Calculated properties

[LAK on r²SCAN geometries] MgZnO2 (Pmc21) with Cl on 6.25% of the O sites (2.6×10²¹ cm⁻³), ordered alloy, periodic array of neutral dopants, site beside 2 Mg and 2 Zn, at the undoped r2SCAN lattice, site symmetry m, no spin-orbit coupling (remark: not checked against measurements; another form is close in energy, and other methods may prefer it): Fermi level above the conduction band edge = 1.522 eV